{"compound": "F occupying the oxygen site in a-InGaZnO4", "system": "O site, d(O–Ga) = 1.86, 1.90 Å, d(O–Zn) = 2.06 Å and d(O–In) = 2.29 Å in the defect-free cell", "method": "DD-PBE0", "remark": "a learned potential made the glass; not checked against measurements; one site in one model", "reaction energy for filling the oxygen vacancy with ½F2 (charge state 0 → +1, Fermi level at the CBM, negative if favorable) [eV]": -4.18, "reaction energy for filling the oxygen vacancy with ½F2 (charge state +2 → +1, Fermi level at the CBM, negative if favorable) [eV]": -4.56}